## V3Pt5 in P2/m, on the lattice of Mn3Pt5
r2SCAN results
average nearest-neighbor distance ⟨dNN⟩: 2.679 angstrom
mean V-site bond distance (CN = 12): 2.750 angstrom

## CoLaPt3Rh in #74
r2SCAN results
remark: not the ground state
formation energy: -0.62 eV per atom

## TiTaCu5Pt in Pmm2, -3.6% biaxial strain in the (001) plane, other dimensions held
r2SCAN results
calculated E_gap: 0.00 eV

## MnFeCo2Pd6 in P21/m
r2SCAN results
D(E) averaged from about 0.4 eV below to about 0.4 eV above EF: 0.617 states/eV per atom
degree of spin polarisation around EF: -56.71 %
largest atomic spin magnetic moment: 4.191 Bohr magnetons